Relaxed structures from a DFT study of Co substituting for Ni at the (011) twin boundary in MnP-type NiSi

They can include metastable forms and reference structures, such as a clean host or a free molecule. Learned potentials proposed many of the starting structures, and made any amorphous part.

A periodic cell (CoNi79Si80), relaxed in r2SCAN with the first 24 atoms held:
160
Lattice="5.111 6.4961 0 -5.111 6.4961 0 0 0 28.746" pbc="T T T"
Ni 1.278 2.086 0
Ni -1.278 2.733 0
Ni -1.278 5.334 0
Ni 3.833 5.334 0
Ni -3.833 5.981 0
Ni 1.278 5.981 0
Ni 1.278 8.582 0
Ni -1.278 9.229 0
Si -0.401 0.762 0.951
Si 0.401 4.01 0.951
Si -0.401 7.258 0.951
Si 0.401 10.507 0.951
Si -2.846 5.54 1.96
Si 2.265 5.54 1.96
Si -2.265 8.788 1.96
Si 2.846 8.788 1.96
Si -0.291 2.292 26.787
Si 0.291 5.54 26.787
Si -0.291 8.788 26.787
Si 0.291 12.036 26.787
Si -2.956 4.011 27.796
Si 2.155 4.01 27.796
Si -2.155 7.258 27.796
Si 2.956 7.258 27.796
Ni -1.218 4.212 2.689
Ni -3.893 7.46 2.689
Ni 1.218 7.46 2.689
Ni -1.218 10.708 2.689
Ni 1.316 3.664 3.072
Ni -1.316 6.912 3.072
Ni 3.795 6.912 3.072
Ni 1.316 10.16 3.072
Si -0.346 2.344 3.847
Si 0.346 5.593 3.847
Si -0.346 8.841 3.847
Si 0.346 12.089 3.847
Si -2.187 3.993 4.794
Si 2.924 3.993 4.794
Si -2.924 7.241 4.794
Si 2.187 7.24 4.794
Ni 1.241 2.694 5.593
Ni -1.241 5.942 5.596
Ni 3.87 5.941 5.594
Ni 1.241 9.19 5.593
Ni -1.317 2.109 5.931
Ni -3.793 5.357 5.932
Ni 1.316 5.357 5.932
Ni -1.317 8.605 5.931
Si 0.363 0.808 6.706
Si -0.362 4.055 6.709
Si 0.363 7.304 6.708
Si -0.361 10.551 6.709
Si -2.191 5.685 7.677
Si 2.919 5.686 7.675
Si -2.92 8.935 7.675
Si 2.192 8.934 7.675
Ni 1.238 4.386 8.456
Ni -1.24 7.632 8.454
Ni 3.873 7.634 8.451
Ni 1.24 10.881 8.456
Ni -1.314 3.799 8.789
Ni -3.796 7.048 8.787
Ni 1.313 7.047 8.788
Ni -1.313 10.294 8.789
Si 0.369 2.5 9.591
Si -0.372 5.748 9.598
Si 0.37 8.995 9.589
Si -0.368 12.245 9.586
Si -2.897 4.147 10.541
Si 2.214 4.143 10.536
Si -2.212 7.393 10.538
Si 2.902 7.394 10.535
Ni -1.239 2.827 11.309
Ni -3.873 6.07 11.312
Ni 1.242 6.073 11.303
Ni -1.237 9.318 11.31
Ni 1.341 2.277 11.697
Ni -1.337 5.537 11.713
Ni 3.778 5.523 11.684
Ni 1.334 8.77 11.693
Si -0.291 0.948 12.417
Si 0.292 4.198 12.416
Si -0.286 7.443 12.441
Si 0.29 10.691 12.422
Si -2.952 5.727 13.443
Si 2.167 5.712 13.417
Si -2.143 8.933 13.437
Si 2.954 8.968 13.426
Ni 1.288 3.743 14.367
Ni -1.279 4.388 14.371
Co -1.279 6.982 14.374
Ni 3.832 6.992 14.375
Ni -3.842 7.64 14.383
Ni 1.284 7.64 14.36
Ni 1.265 10.24 14.382
Ni -1.279 10.883 14.373
Si -0.402 2.472 15.32
Si 0.395 5.728 15.303
Si -0.414 8.932 15.309
Si 0.387 12.209 15.331
Si -2.848 4.2 16.332
Si 2.264 4.198 16.326
Si -2.273 7.445 16.305
Si 2.843 7.447 16.329
Ni -1.22 5.54 17.034
Ni 1.219 2.277 17.054
Ni 3.887 5.527 17.062
Ni 1.213 8.777 17.05
Ni -1.318 2.829 17.438
Ni -3.799 6.075 17.445
Ni 1.316 6.073 17.436
Ni -1.32 9.32 17.436
Si -0.348 0.901 18.213
Si 0.339 4.15 18.206
Si -0.345 7.395 18.21
Si 0.339 10.642 18.211
Si -2.185 5.751 19.149
Si 2.922 5.751 19.161
Si -2.927 8.997 19.158
Si 2.185 8.998 19.156
Ni -1.243 3.801 19.959
Ni -3.87 7.049 19.959
Ni 1.24 7.05 19.96
Ni -1.244 10.295 19.958
Ni 1.314 4.387 20.29
Ni -1.317 7.634 20.293
Ni 3.792 7.636 20.296
Ni 1.316 10.884 20.291
Si 0.362 2.44 21.071
Si -0.366 5.686 21.07
Si 0.363 8.937 21.071
Si -0.365 12.183 21.072
Si -2.194 4.056 22.038
Si 2.916 4.057 22.038
Si -2.919 7.305 22.039
Si 2.192 7.305 22.041
Ni -1.239 2.11 22.816
Ni -3.873 5.358 22.816
Ni 1.237 5.359 22.815
Ni -1.239 8.606 22.816
Ni 1.313 2.695 23.154
Ni -1.315 5.943 23.151
Ni 3.796 5.942 23.154
Ni 1.313 9.191 23.154
Si 0.368 0.746 23.953
Si -0.369 3.994 23.953
Si 0.368 7.242 23.953
Si -0.369 10.49 23.953
Si -2.901 5.593 24.9
Si 2.209 5.593 24.901
Si -2.21 8.841 24.9
Si 2.901 8.841 24.901
Ni 1.239 3.664 25.675
Ni -1.24 6.912 25.675
Ni 3.872 6.912 25.675
Ni 1.239 10.161 25.675
Ni -1.337 4.213 26.058
Ni -3.774 7.46 26.058
Ni 1.337 7.46 26.058
Ni -1.337 10.709 26.058

A periodic cell (CoNi79Si80), relaxed in r2SCAN with the first 24 atoms held:
160
Lattice="5.111 6.4961 0 -5.111 6.4961 0 0 0 28.746" pbc="T T T"
Ni 1.278 2.086 0
Ni -1.278 2.733 0
Ni -1.278 5.334 0
Ni 3.833 5.334 0
Ni -3.833 5.981 0
Ni 1.278 5.981 0
Ni 1.278 8.582 0
Ni -1.278 9.229 0
Si -0.401 0.762 0.951
Si 0.401 4.01 0.951
Si -0.401 7.258 0.951
Si 0.401 10.507 0.951
Si -2.846 5.54 1.96
Si 2.265 5.54 1.96
Si -2.265 8.788 1.96
Si 2.846 8.788 1.96
Si -0.291 2.292 26.787
Si 0.291 5.54 26.787
Si -0.291 8.788 26.787
Si 0.291 12.036 26.787
Si -2.956 4.011 27.796
Si 2.155 4.01 27.796
Si -2.155 7.258 27.796
Si 2.956 7.258 27.796
Ni -1.218 4.213 2.69
Ni -3.893 7.461 2.689
Ni 1.218 7.461 2.69
Ni -1.219 10.708 2.688
Ni 1.316 3.665 3.072
Ni -1.316 6.913 3.072
Ni 3.794 6.912 3.072
Ni 1.316 10.161 3.072
Si -0.348 2.345 3.848
Si 0.346 5.595 3.849
Si -0.348 8.842 3.85
Si 0.346 12.09 3.847
Si -2.187 3.999 4.795
Si 2.922 3.997 4.794
Si -2.923 7.245 4.795
Si 2.187 7.246 4.795
Ni 1.239 2.698 5.593
Ni -1.242 5.947 5.596
Ni 3.869 5.947 5.595
Ni 1.242 9.195 5.593
Ni -1.318 2.116 5.935
Ni -3.795 5.362 5.932
Ni 1.318 5.363 5.935
Ni -1.318 8.611 5.937
Si 0.358 0.813 6.71
Si -0.359 4.062 6.712
Si 0.363 7.31 6.711
Si -0.362 10.557 6.704
Si -2.198 5.692 7.678
Si 2.924 5.69 7.679
Si -2.93 8.933 7.678
Si 2.191 8.941 7.678
Ni 1.243 4.393 8.466
Ni -1.242 7.639 8.45
Ni 3.87 7.638 8.464
Ni 1.231 10.888 8.457
Ni -1.313 3.805 8.787
Ni -3.814 7.046 8.791
Ni 1.322 7.055 8.791
Ni -1.317 10.287 8.775
Si 0.374 2.508 9.593
Si -0.372 5.759 9.581
Si 0.369 8.999 9.589
Si -0.393 12.235 9.623
Si -2.901 4.153 10.53
Si -2.219 7.405 10.529
Si 2.24 4.178 10.551
Si 2.917 7.377 10.559
Ni -1.241 2.838 11.294
Ni -3.866 6.082 11.305
Ni 1.224 6.085 11.298
Ni -1.24 9.323 11.301
Ni 1.332 2.29 11.697
Ni -1.341 5.535 11.684
Co 3.779 5.549 11.714
Ni 1.338 8.789 11.694
Si -0.303 0.95 12.393
Si 0.275 4.203 12.414
Si -0.293 7.456 12.41
Si 0.273 10.715 12.41
Si -2.949 5.728 13.421
Si 2.16 5.72 13.396
Si -2.151 8.976 13.418
Si 2.962 8.982 13.417
Ni 1.277 3.756 14.363
Ni -1.277 4.405 14.379
Ni -1.275 7.003 14.372
Ni 3.832 6.995 14.356
Ni -3.832 7.653 14.362
Ni 1.28 7.651 14.36
Ni 1.28 10.252 14.36
Ni -1.276 10.902 14.365
Si -0.399 2.472 15.31
Si 0.409 5.728 15.312
Si -0.4 8.978 15.316
Si 0.405 12.224 15.314
Si -2.847 4.194 16.325
Si 2.267 4.193 16.322
Si -2.266 7.445 16.326
Si 2.841 7.439 16.316
Ni -1.217 5.523 17.048
Ni 3.893 5.524 17.046
Ni 1.218 2.275 17.052
Ni 1.218 8.771 17.051
Ni -1.316 2.819 17.429
Ni -3.795 6.07 17.436
Ni 1.317 6.07 17.437
Ni -1.316 9.318 17.439
Si -0.345 0.894 18.207
Si 0.343 4.141 18.207
Si -0.345 7.389 18.209
Si 0.345 10.638 18.208
Si -2.185 5.743 19.154
Si 2.925 5.743 19.154
Si -2.925 8.991 19.157
Si 2.188 8.991 19.154
Ni -1.242 3.794 19.957
Ni -3.869 7.042 19.956
Ni 1.243 7.042 19.957
Ni -1.241 10.29 19.958
Ni 1.316 4.38 20.291
Ni -1.316 7.628 20.292
Ni 3.794 7.628 20.291
Ni 1.317 10.876 20.291
Si 0.363 2.433 21.07
Si -0.363 5.681 21.071
Si 0.364 8.929 21.07
Si -0.363 12.177 21.071
Si -2.193 4.052 22.038
Si 2.918 4.052 22.038
Si -2.918 7.3 22.038
Si 2.194 7.3 22.038
Ni -1.238 2.105 22.815
Ni -3.872 5.353 22.816
Ni 1.239 5.353 22.816
Ni -1.238 8.601 22.815
Ni 1.314 2.69 23.152
Ni -1.314 5.938 23.152
Ni 3.797 5.938 23.152
Ni 1.315 9.186 23.152
Si 0.368 0.742 23.953
Si -0.368 3.989 23.952
Si 0.369 7.238 23.952
Si -0.368 10.485 23.952
Si -2.901 5.592 24.9
Si 2.21 5.592 24.9
Si -2.209 8.84 24.899
Si 2.902 8.84 24.9
Ni 1.24 3.663 25.674
Ni -1.239 6.911 25.674
Ni 3.872 6.911 25.675
Ni 1.24 10.159 25.674
Ni -1.337 4.212 26.056
Ni -3.774 7.46 26.057
Ni 1.337 7.46 26.057
Ni -1.337 10.708 26.056

A periodic cell (CoNi79Si80), relaxed in r2SCAN with the first 24 atoms held:
160
Lattice="5.111 6.4961 0 -5.111 6.4961 0 0 0 28.746" pbc="T T T"
Ni 1.278 2.086 0
Ni -1.278 2.733 0
Ni -1.278 5.334 0
Ni 3.833 5.334 0
Ni -3.833 5.981 0
Ni 1.278 5.981 0
Ni 1.278 8.582 0
Ni -1.278 9.229 0
Si -0.401 0.762 0.951
Si 0.401 4.01 0.951
Si -0.401 7.258 0.951
Si 0.401 10.507 0.951
Si -2.846 5.54 1.96
Si 2.265 5.54 1.96
Si -2.265 8.788 1.96
Si 2.846 8.788 1.96
Si -0.291 2.292 26.787
Si 0.291 5.54 26.787
Si -0.291 8.788 26.787
Si 0.291 12.036 26.787
Si -2.956 4.011 27.796
Si 2.155 4.01 27.796
Si -2.155 7.258 27.796
Si 2.956 7.258 27.796
Ni -1.218 4.212 2.688
Ni -3.893 7.46 2.689
Ni 1.218 7.461 2.689
Ni -1.218 10.708 2.688
Ni 1.316 3.664 3.072
Ni -1.317 6.912 3.072
Ni 3.795 6.912 3.071
Ni 1.317 10.16 3.072
Si -0.346 2.345 3.847
Si 0.346 5.593 3.846
Si -0.346 8.841 3.846
Si 0.347 12.09 3.847
Si -2.187 3.995 4.793
Si 2.924 3.994 4.793
Si -2.924 7.242 4.795
Si 2.188 7.242 4.794
Ni 1.241 2.696 5.595
Ni -1.241 5.942 5.593
Ni 3.87 5.942 5.591
Ni 1.242 9.192 5.594
Ni -1.318 2.11 5.931
Ni -3.793 5.359 5.931
Ni 1.317 5.359 5.929
Ni -1.316 8.606 5.93
Si 0.357 0.808 6.707
Si -0.363 4.057 6.707
Si 0.361 7.305 6.706
Si -0.362 10.553 6.707
Si -2.183 5.684 7.681
Si 2.923 5.688 7.674
Si -2.917 8.93 7.674
Si 2.194 8.932 7.676
Ni 1.241 4.38 8.441
Ni 1.241 10.88 8.449
Ni -1.239 7.632 8.456
Ni 3.873 7.636 8.465
Ni -1.31 3.801 8.789
Ni -3.797 7.041 8.78
Ni 1.315 7.047 8.776
Ni -1.315 10.293 8.785
Si 0.375 2.497 9.586
Si -0.348 5.748 9.607
Si 0.369 8.992 9.589
Si -0.366 12.24 9.582
Si -2.9 4.14 10.534
Si 2.196 4.161 10.536
Si -2.221 7.393 10.53
Si 2.876 7.377 10.544
Ni -1.235 2.817 11.3
Ni -3.876 6.072 11.301
Co 1.235 6.063 11.298
Ni -1.249 9.319 11.295
Ni 1.337 2.274 11.696
Ni -1.35 5.52 11.689
Ni 3.776 5.525 11.685
Ni 1.335 8.781 11.694
Si -0.291 0.947 12.416
Si 0.316 4.221 12.381
Si -0.269 7.421 12.401
Si 0.281 10.69 12.411
Si -2.957 5.725 13.422
Si 2.134 5.749 13.392
Si -2.152 8.972 13.412
Si 2.957 8.973 13.419
Ni 1.273 3.752 14.358
Ni -1.278 4.403 14.364
Ni -1.277 7.009 14.364
Ni 3.825 7.002 14.372
Ni -3.835 7.651 14.369
Ni 1.277 7.658 14.393
Ni 1.275 10.248 14.366
Ni -1.292 10.904 14.36
Si -0.404 2.478 15.318
Si 0.399 5.723 15.314
Si -0.409 8.981 15.317
Si 0.395 12.221 15.314
Si -2.843 4.197 16.322
Si 2.267 4.195 16.318
Si -2.265 7.443 16.326
Si 2.844 7.448 16.332
Ni 1.218 2.279 17.05
Ni -1.219 5.524 17.056
Ni 3.89 5.526 17.052
Ni 1.214 8.777 17.052
Ni -1.317 2.826 17.441
Ni -3.797 6.072 17.436
Ni 1.314 6.071 17.435
Ni -1.319 9.321 17.44
Si -0.345 0.897 18.211
Si 0.345 4.144 18.211
Si -0.346 7.393 18.211
Si 0.342 10.642 18.21
Si -2.188 5.746 19.158
Si 2.922 5.745 19.156
Si -2.926 8.993 19.157
Si 2.184 8.994 19.158
Ni -1.243 3.797 19.959
Ni -3.871 7.045 19.96
Ni 1.24 7.045 19.959
Ni -1.243 10.293 19.959
Ni 1.315 4.382 20.295
Ni -1.318 7.631 20.294
Ni 3.793 7.63 20.294
Ni 1.315 10.879 20.293
Si 0.362 2.435 21.072
Si -0.364 5.683 21.072
Si 0.362 8.932 21.072
Si -0.365 12.18 21.072
Si -2.194 4.054 22.039
Si 2.917 4.054 22.04
Si -2.919 7.302 22.04
Si 2.192 7.302 22.04
Ni -1.239 2.107 22.816
Ni -3.873 5.355 22.817
Ni 1.238 5.355 22.818
Ni -1.239 8.603 22.817
Ni 1.313 2.692 23.153
Ni -1.315 5.94 23.154
Ni 3.796 5.94 23.153
Ni 1.313 9.188 23.153
Si 0.367 0.744 23.954
Si -0.369 3.991 23.954
Si 0.368 7.239 23.954
Si -0.369 10.487 23.954
Si -2.902 5.592 24.901
Si 2.209 5.592 24.901
Si -2.21 8.84 24.901
Si 2.901 8.84 24.9
Ni 1.239 3.664 25.675
Ni -1.24 6.912 25.675
Ni 3.871 6.912 25.675
Ni 1.239 10.16 25.675
Ni -1.337 4.212 26.058
Ni -3.774 7.46 26.058
Ni 1.337 7.46 26.058
Ni -1.337 10.708 26.058

A periodic cell (CoNi79Si80), relaxed in r2SCAN with the first 24 atoms held:
160
Lattice="5.111 6.4961 0 -5.111 6.4961 0 0 0 28.746" pbc="T T T"
Ni 1.278 2.086 0
Ni -1.278 2.733 0
Ni -1.278 5.334 0
Ni 3.833 5.334 0
Ni -3.833 5.981 0
Ni 1.278 5.981 0
Ni 1.278 8.582 0
Ni -1.278 9.229 0
Si -0.401 0.762 0.951
Si 0.401 4.01 0.951
Si -0.401 7.258 0.951
Si 0.401 10.507 0.951
Si -2.846 5.54 1.96
Si 2.265 5.54 1.96
Si -2.265 8.788 1.96
Si 2.846 8.788 1.96
Si -0.291 2.292 26.787
Si 0.291 5.54 26.787
Si -0.291 8.788 26.787
Si 0.291 12.036 26.787
Si -2.956 4.011 27.796
Si 2.155 4.01 27.796
Si -2.155 7.258 27.796
Si 2.956 7.258 27.796
Ni -1.218 4.212 2.688
Ni -3.893 7.46 2.689
Ni 1.218 7.46 2.689
Ni -1.218 10.708 2.689
Ni 1.316 3.664 3.072
Ni -1.316 6.912 3.072
Ni 3.795 6.912 3.072
Ni 1.317 10.16 3.072
Si -0.346 2.344 3.846
Si 0.347 5.593 3.847
Si -0.346 8.84 3.846
Si 0.346 12.089 3.847
Si -2.186 3.993 4.793
Si 2.925 3.993 4.793
Si -2.923 7.241 4.793
Si 2.188 7.241 4.793
Ni 1.242 2.694 5.592
Ni -1.24 5.942 5.593
Ni 3.87 5.941 5.593
Ni 1.242 9.19 5.593
Ni -1.317 2.109 5.931
Ni -3.793 5.357 5.931
Ni 1.318 5.357 5.932
Ni -1.316 8.605 5.931
Si 0.363 0.808 6.705
Si -0.36 4.055 6.708
Si 0.364 7.305 6.707
Si -0.36 10.552 6.708
Si -2.19 5.684 7.674
Si 2.919 5.686 7.675
Si -2.92 8.934 7.675
Si 2.192 8.935 7.676
Ni -1.238 7.632 8.45
Ni 1.241 4.385 8.458
Ni 3.874 7.634 8.452
Ni 1.24 10.883 8.457
Ni -1.31 3.797 8.788
Ni -3.796 7.047 8.783
Ni 1.315 7.048 8.787
Ni -1.315 10.294 8.786
Si 0.371 2.497 9.592
Si -0.369 5.749 9.591
Si 0.366 8.996 9.587
Si -0.373 12.245 9.586
Si -2.893 4.141 10.536
Si 2.218 4.149 10.54
Si -2.208 7.398 10.532
Si 2.91 7.395 10.538
Ni -1.234 2.823 11.312
Ni -3.871 6.069 11.286
Ni 1.242 6.08 11.3
Ni -1.238 9.323 11.316
Ni 1.343 2.28 11.692
Ni -1.341 5.532 11.698
Ni 3.782 5.537 11.7
Ni 1.34 8.773 11.685
Si 0.289 4.203 12.416
Si -0.286 7.449 12.414
Si 0.296 10.695 12.413
Si -0.253 0.948 12.453
Si 2.155 5.73 13.422
Si -2.978 5.758 13.426
Si -2.172 8.968 13.447
Si 2.95 8.982 13.423
Ni 1.277 3.783 14.374
Ni -1.291 4.409 14.375
Ni -1.27 7.001 14.37
Ni 3.824 7.002 14.377
Co -3.834 7.661 14.373
Ni 1.277 7.659 14.372
Ni 1.277 10.264 14.374
Ni -1.266 10.905 14.37
Si -0.385 2.472 15.301
Si 0.399 5.731 15.325
Si -0.396 8.982 15.324
Si 0.42 12.255 15.321
Si -2.854 4.2 16.335
Si 2.264 4.203 16.331
Si -2.307 7.445 16.292
Si 2.84 7.449 16.332
Ni -1.228 5.539 17.047
Ni 3.894 5.533 17.05
Ni 1.21 2.281 17.055
Ni 1.214 8.774 17.062
Ni -1.319 2.828 17.43
Ni 1.311 6.08 17.447
Ni -1.323 9.32 17.435
Ni -3.798 6.07 17.462
Si -0.35 0.902 18.216
Si 0.335 4.151 18.206
Si -0.356 7.396 18.209
Si 0.335 10.638 18.211
Si -2.184 5.75 19.16
Si 2.923 5.75 19.157
Si -2.929 8.993 19.155
Si 2.188 8.996 19.16
Ni -1.242 3.799 19.961
Ni -3.872 7.048 19.964
Ni 1.239 7.049 19.96
Ni -1.247 10.294 19.96
Ni 1.313 4.385 20.288
Ni -1.32 7.634 20.295
Ni 3.792 7.633 20.297
Ni 1.314 10.884 20.289
Si 0.363 2.438 21.072
Si -0.365 5.687 21.072
Si 0.362 8.936 21.071
Si -0.367 12.18 21.072
Si -2.196 4.056 22.039
Si 2.914 4.056 22.04
Si -2.919 7.305 22.042
Si 2.191 7.305 22.04
Ni -1.24 2.11 22.816
Ni -3.874 5.358 22.816
Ni 1.237 5.358 22.815
Ni -1.239 8.606 22.816
Ni 1.313 2.695 23.155
Ni -1.315 5.942 23.154
Ni 3.795 5.942 23.154
Ni 1.313 9.19 23.154
Si 0.367 0.746 23.954
Si -0.37 3.993 23.954
Si 0.367 7.242 23.954
Si -0.369 10.49 23.954
Si -2.902 5.593 24.901
Si 2.208 5.593 24.901
Si -2.21 8.841 24.901
Si 2.901 8.841 24.901
Ni 1.239 3.664 25.675
Ni -1.24 6.912 25.675
Ni 3.871 6.912 25.675
Ni 1.239 10.16 25.675
Ni -1.337 4.212 26.058
Ni -3.774 7.46 26.058
Ni 1.337 7.46 26.058
Ni -1.337 10.709 26.058

A slab (CoNi79Si80), relaxed in r2SCAN with the first 24 atoms held:
160
Lattice="5.111 6.4961 0 -5.111 6.4961 0 0 0 40.47" pbc="T T F"
Si -0.293 2.347 19.711
Si 0.298 5.595 19.711
Si -0.293 8.843 19.711
Si 0.298 12.091 19.711
Si -2.95 4.055 20.719
Si 2.161 4.055 20.719
Si -2.156 7.303 20.719
Si 2.955 7.303 20.719
Ni 1.278 2.13 21.662
Ni -1.276 2.772 21.68
Ni -1.273 5.379 21.662
Ni 3.838 5.378 21.662
Ni -3.829 6.02 21.68
Ni 1.282 6.02 21.68
Ni 1.278 8.627 21.662
Ni -1.276 9.268 21.68
Si -0.399 0.802 22.62
Si 0.404 4.05 22.62
Si -0.399 7.298 22.62
Si 0.404 10.546 22.62
Si -2.842 5.568 23.636
Si 2.269 5.568 23.636
Si -2.263 8.816 23.636
Si 2.848 8.816 23.636
Si 2.154 5.717 6.502
Si 2.961 8.956 6.516
Si -2.92 5.723 6.559
Si -2.159 8.923 6.567
Ni 1.279 3.765 7.275
Co -1.284 7.021 7.305
Ni 3.831 7.008 7.295
Ni 1.282 10.262 7.278
Ni -1.336 4.385 7.521
Ni -3.792 7.632 7.539
Ni 1.358 7.648 7.516
Ni -1.351 10.888 7.505
Si -0.35 2.459 8.225
Si 0.346 5.72 8.202
Si -0.342 8.945 8.204
Si 0.335 12.188 8.213
Si -2.888 4.211 9.263
Si 2.217 4.22 9.257
Si -2.21 7.462 9.252
Si 2.886 7.465 9.271
Ni 1.242 2.28 10.03
Ni -1.23 5.532 10.023
Ni 3.875 5.528 10.031
Ni 1.228 8.779 10.036
Ni -3.802 6.107 10.338
Ni 1.306 6.104 10.349
Ni -1.307 9.358 10.341
Ni -1.307 2.858 10.354
Si -0.354 0.92 11.128
Si 0.36 4.168 11.13
Si -0.361 7.419 11.135
Si 0.358 10.669 11.131
Si -2.201 5.807 12.086
Si 2.911 5.809 12.095
Si -2.906 9.055 12.094
Si 2.2 9.058 12.097
Ni -1.237 3.865 12.883
Ni -3.87 7.113 12.883
Ni 1.239 7.114 12.884
Ni -1.237 10.362 12.883
Ni 1.318 4.45 13.211
Ni -1.316 7.694 13.218
Ni 3.797 7.698 13.209
Ni 1.318 10.946 13.212
Si 0.365 2.505 13.997
Si -0.362 5.75 13.997
Si 0.363 9.002 14
Si -0.36 12.25 13.998
Si -2.195 4.114 14.963
Si 2.917 4.115 14.962
Si -2.916 7.363 14.965
Si 2.198 7.363 14.963
Ni -1.236 2.169 15.739
Ni -3.871 5.417 15.739
Ni 1.24 5.417 15.738
Ni -1.237 8.665 15.739
Ni 1.316 2.751 16.085
Ni -1.312 5.999 16.083
Ni 3.799 5.998 16.085
Ni 1.317 9.246 16.087
Si 0.368 0.803 16.877
Si -0.364 4.051 16.875
Si 0.369 7.299 16.876
Si -0.365 10.547 16.877
Si -2.904 5.648 17.825
Si 2.208 5.648 17.825
Si -2.204 8.896 17.826
Si 2.908 8.897 17.826
Ni 1.242 3.717 18.6
Ni -1.238 6.965 18.6
Ni 3.874 6.965 18.6
Ni 1.242 10.213 18.601
Ni -1.334 4.271 18.977
Ni -3.772 7.518 18.978
Ni 1.339 7.519 18.977
Ni -1.334 10.767 18.977
Ni -1.215 4.238 24.355
Ni -3.89 7.486 24.355
Ni 1.221 7.486 24.355
Ni -1.215 10.735 24.355
Ni 1.318 3.692 24.743
Ni -1.312 6.94 24.743
Ni 3.799 6.94 24.743
Ni 1.318 10.188 24.743
Si -0.34 2.37 25.516
Si 0.346 5.619 25.516
Si -0.34 8.867 25.515
Si 0.346 12.115 25.516
Si -2.186 4.018 26.464
Si 2.925 4.018 26.464
Si -2.919 7.266 26.464
Si 2.192 7.266 26.464
Ni 1.244 2.715 27.267
Ni -1.238 5.963 27.267
Ni 3.873 5.963 27.267
Ni 1.244 9.211 27.267
Ni -1.315 2.132 27.596
Ni -3.79 5.38 27.596
Ni 1.321 5.38 27.596
Ni -1.315 8.628 27.596
Si 0.357 0.826 28.376
Si -0.351 4.075 28.376
Si 0.357 7.323 28.376
Si -0.351 10.571 28.376
Si -2.192 5.675 29.345
Si 2.919 5.675 29.345
Si -2.913 8.923 29.345
Si 2.198 8.923 29.345
Ni 1.252 4.366 30.131
Ni -1.246 7.614 30.131
Ni 3.865 7.614 30.131
Ni 1.252 10.862 30.131
Ni -1.32 3.785 30.439
Ni -3.785 7.033 30.439
Ni 1.326 7.033 30.439
Ni -1.32 10.281 30.439
Si 0.34 2.473 31.21
Si -0.334 5.721 31.21
Si 0.34 8.969 31.21
Si -0.333 12.217 31.21
Si -2.899 3.955 32.261
Si 2.213 3.955 32.262
Si -2.207 7.203 32.262
Si 2.904 7.202 32.262
Ni -1.206 2.643 32.953
Ni -3.899 5.891 32.953
Ni 1.212 5.891 32.953
Ni -1.205 9.139 32.953
Ni 1.279 2.008 33.189
Ni -1.272 5.256 33.189
Ni 3.839 5.256 33.189
Ni 1.279 8.504 33.189
Si -0.4 0.706 33.965
Si 0.406 3.954 33.965
Si -0.4 7.202 33.965
Si 0.406 10.45 33.965
